Calculated properties

r2SCAN+rVV10 run on Ba5Pd4Cu4 in R-3m finished: shear modulus = 11 GPa, Young's modulus = 29 GPa
r2SCAN+rVV10 run on monoclinic ordered Hf0.5Zr0.5Cl4 in Cc finished: formation energy = -2.12 eV per atom
DFT-PBEsol run on tetragonal TiVTc4 (103) surface in P4/mmm finished: surface energy = 2.99 J/m²
DFT-r2SCAN run on RhB in P63/mmc, (10-12) surface finished: work function = 4.99 eV
r2SCAN+rVV10 run on tetragonal YSbTe in P4/nmm finished: volume = 27.9 Å³ per atom
DFT-HSE06 run on TeO2 in I41md finished: static dielectric constant = 17.6; vs expt.: TeO2 (P41212): static permittivity = 23.4 (single crystal, 298 K)
r2SCAN+U run on Al3VO6 in R3 finished: formation energy = -3.15 eV per atom
DFT-r2SCAN run on rhombohedral GaAlO3 in R32 finished: bulk modulus = 246 GPa
DFT-r2SCAN run on tetragonal Hf2Ir5Be2In in P4/mbm finished: formation energy = -0.83 eV per atom
DFT-r2SCAN run on orthorhombic FeRuSi4 (211) surface in Cmce, no spin finished: surface energy = 2.01 J/m²
DFT-r2SCAN run on Ba4HfAs4 in P-43n, temperature: 300 finished: lattice thermal conductivity along c at 300 K by the Boltzmann equation in r2SCAN = 0.93 W/(m K)
DFT-r2SCAN run on K2BiVO6 in P212121 finished: magnetic moment = 0.00 μB per atom
DFT-HSE06 run on cubic LiBiTe2 in Fd-3m finished: calculated band gap = 1.77 eV
DFT-r2SCAN run on orthorhombic BaTa2Si4O14 in Cmm2 finished: calculated band gap = 4.53 eV
DFT-r2SCAN run on orthorhombic ScTiB4 (101) surface in Pmmm finished: surface energy = 3.10 J/m²
anisotropic Eliashberg theory in r2SCAN run on orthorhombic PrZn2 in Imma finished: superconducting temperature by anisotropic Eliashberg theory in r2SCAN = 4.7 K
DFT-r2SCAN run on monoclinic AlAsO4 in P2/c finished: density = 5.22 g/cm³, energy above competing phases = 34 meV/atom, cohesive energy = 5.11 eV/atom; vs expt.: AlAsO4 (alarsite, P3121): density = 3.32 g/cm³
DFT-r2SCAN run on Sr18NiTi8O36 in C2/m finished: volume = 13.5 Å³ per atom
DFT-r2SCAN run on monoclinic CaB2C16 (001) surface in Cm finished: surface energy = 0.56 J/m²
DFT-r2SCAN run on monoclinic ordered Mg0.5Zn2.5Be2S5 (010) surface in Cm finished: surface energy = 0.54 J/m²
DFT-HSE06 run on monoclinic Ba2SrTeO6 in C2/m finished: calculated least direct gap = 5.48 eV, calculated band gap with spin-orbit coupling = 5.36 eV, density = 6.15 g/cm³, energy above competing phases = -42 meV/atom
HSE06 with spin-orbit coupling, on the junction's k-mesh run on orthorhombic Cd2ZnGa3As3S3 in Pmm2, donors: 5, acceptors: 5, bias: 0.3 finished: calculated band gap of the junction's crystal, with spin-orbit coupling = 1.26 eV
r2SCAN+rVV10 run on spinel MgSc2S4 finished: bulk modulus = 78 GPa
DFT-r2SCAN run on orthorhombic KCuS2 in Cmcm finished: density = 2.37 g/cm³, energy above competing phases = 64 meV/atom, cohesive energy = 3.34 eV/atom
r2SCAN+U run on orthorhombic TiSnO4 in Pmma finished: formation energy = -2.57 eV per atom
Boltzmann equation in r2SCAN run on cubic Gd2Ge2O7, temperature: 300 (remark: without scattering by spins) finished: mean lattice thermal conductivity in r2SCAN at 300 K = 6.4 W/(m K), lattice thermal conductivity in its worst direction at 300 K by the Boltzmann equation in r2SCAN = 6.37 W/(m K), ratio of the best direction's lattice thermal conductivity to the worst's at 300 K by the Boltzmann equation in r2SCAN = 1.00
DFT-r2SCAN run on tetragonal Pt4Cu3Ge in I4/mmm finished: bulk modulus = 213 GPa
AMSET (on r2SCAN's bands) run on orthorhombic MgAlSbTe in Pmn21, wavelength: 355, thickness: 2000, diameter: 80, bias: 5, gap: HSE06, bands: semilocal, shift: 0.83 (remark: with an input set by hand) finished: mobility of electrons in the photodiode = 188.9 cm²/(V s), mobility of holes in the photodiode = 117.8 cm²/(V s)
DFT-r2SCAN run on tetragonal TiTaB2 in I41md finished: volume = 10.9 Å³ per atom
DFT-r2SCAN run on LiGa2AsTe2 in I-4m2 finished: electronic permittivity by r2SCAN = 8.02
DFT-r2SCAN run on Cu2BeTiSe4 in P-42m finished: electronic permittivity by r2SCAN = 6.52
DFT-r2SCAN run on ScHf2Ir2PtSnBiTe in Imm2 finished: bulk modulus = 140 GPa